[LAK on r2SCAN geometries] amorphous InGaZnO₄ cooled from the melt at 3 K/ps, In atom (bonded to 6 O at 1.99 to 2.52 Å), defect-free, quenched sample 8 (remark: such values missed their lab check, which had only other elements; a learned potential made the glass): quadrupole coupling constant C_Q of ¹¹⁵In = -363 MHz